Computed values

compound; space group; system; theory; remark; result
germanium-doped tetragonal-phase ZrO2 (P42/nmc), doping level 6.25% of cation sites; -; clamped to the polar phase's (111) plane at +2% biaxial strain, in its own lowest orientation, one quasi-random Zr30Ge2O64 cell; DFT-r2SCAN; "the same calculation in r2SCAN+rVV10 missed its lab check; the polar phase is strongly distorted; the tetragonal cell is distorted, and is tetragonal only on average"; ΔE vs. polar Pca21 film -17.5 meV per formula unit
amorphous In-Ga-Zn-O (In:Ga:Zn = 1:3:6); -; "Zn atom (bonded to 4 O; 2.73 Å from the defect) at interstitial H (charge +1; as a hydroxyl; nearest metals Ga at 2.4 Å, In at 2.6 Å, In at 2.6 Å, Zn at 2.7 Å and Zn at 2.9 Å)"; LAK on r2SCAN geometries; "such values missed their lab check; a learned potential made the glass"; ⁶⁷Zn quadrupolar coupling constant C_Q -19.3 MHz
aqueous conversion of [Zn(SO4)2(H2O)4]²⁻ (octahedral, singlet, ligand bound by 2 sulfuryl O) to [Zn(SO4)2(H2O)3]²⁻ (square pyramidal, singlet, ligand bound by 2 sulfuryl O); -; "balanced by liquid water; ligand, in any protonation state: sulfate"; PBE0-D3(BJ)/SMD//B3LYP-D4 with no outer waters; not checked against measurements; standard free energy change ΔG° at 25 °C 0.7 kJ/mol
nickel monoaluminide (NiAl); Pm-3m; carbon atoms inserted at random interstitial positions, 2.8 per 100 lattice sites, begun on the site that a learned potential chose, atoms at rest, averaged over directions; LDA + Kubo-Greenwood on PBEsol geometries; "not checked against measurements; the interstitials may not be on their most stable site; another site could change it twofold or more; many interstitials left their starting site"; "residual resistivity ρ_0 37.5 micro-ohm cm; residual resistivity per unit defect concentration 13 μΩ cm per % of sites"